Simulation summary

formula; case; theory; remark; result
amorphous InGaZnO4 with 6.9 OH per nm²; band of the O-H stretch of OH bonded to two Zn (one mode per cell) at the reacting site before the step O-H* + TiCl4 → O-TiCl3* + HCl, 1.2 nm² cell; r2SCAN+rVV10; "not checked against measurements; one small patch, and a learned potential made the glass"; infrared band strength per cell for out-of-plane polarisation 14 km/mol
amorphous SiO2 surface carrying 4.1 × 10¹⁴ OH/cm²; band of the torsion of OH bonded to Si (one mode per cell) at the reacting site before the step O-H* + SiMe3(OEt) → O-SiMe2(OEt)* + CH4, 1.5 nm² supercell; rev-vdW-DF2; "not checked against measurements; one small patch, and a learned potential made the glass; less sure, as it couples to atoms that were held"; infrared band strength per cell for out-of-plane polarisation 18 km/mol
adsorbate-free Mo(110); "band of the symmetric Mo-C stretch of CH2 bonded to C and two Mo (mixed with the skeletal bend at CH2 bonded to C and three Mo; one mode per cell) at the reacting site after the step Et* → CH2=CH2* + H* (earlier: Et is adsorbed alone), 1.1 nm² supercell"; rev-vdW-DF2; "not checked against measurements; the product may have lower forms"; infrared band strength per cell for out-of-plane polarisation 0.0 km/mol
β-Si3N4(0001) with 6.0 OH and 6.0 NH per nm²; "band of the antisymmetric Si-C stretch of CH3 bonded to Si (mixed with the rock of CH3 bonded to Si; one mode per cell) at the reacting site after the step O-H* + SiMe3(NMe2) → O-SiMe3* + HNMe2, 1.5 nm² cell"; PBEsol; "not checked against measurements; the product may have lower forms; rough, from few k-points"; infrared band strength per cell, summed over the two in-plane axes 2.6 km/mol
adsorbate-free Ru(0001); band of the umbrella of CH3 bonded to Si (one mode per cell) at the reacting site after the step SiHMe3 → SiMe3* + H*, 1.0 nm² supercell; r2SCAN+rVV10; "not checked against measurements; the product may have lower forms"; infrared band strength per cell for out-of-plane polarisation 1.7 km/mol
clean Si(001)-(2×1) surface; band of the bend of GeH bonded to three Si (2 modes per cell) at the reacting site after the step SiH2Cl2(g) → SiHCl2* + H* (at neighbouring atoms of two dimers in one row (bare Ge and bare Ge)), 2.4 nm² supercell; r2SCAN+rVV10; "not checked against measurements; the product may have lower forms"; infrared band strength per cell for out-of-plane polarisation 0.0 km/mol
hydroxylated (-111) face of monoclinic-phase HfO2 with singly coordinated OH at 2.3 nm⁻² and bridging OH at 2.3 nm⁻²; "band of the Hf-O stretch of OH bonded to Hf and In (mixed with the symmetric In-C stretch of CH3 bonded to In; In-O stretch of OH bonded to Hf and In; one mode per cell) at the reacting site after the step O-H* + InMe3 → O-InMe2* + CH4, 1.3 nm² supercell"; rev-vdW-DF2; "not checked against measurements; the product may have lower forms; less sure, as it couples to atoms that were held"; infrared band strength per cell for out-of-plane polarisation 6.8 km/mol
(10-10) face of GaN whose topmost Ga atoms each carry one NH2 and whose topmost N atoms each carry one H; band of the rock of NH2 bonded to Ga and Hf (one mode per cell) at the reacting site after the step N-H* + HfCl4 → N-HfCl3* + HCl, 1.0 nm² supercell; rev-vdW-DF2; "not checked against measurements; the product may have lower forms"; infrared band strength per cell for out-of-plane polarisation 5.9 km/mol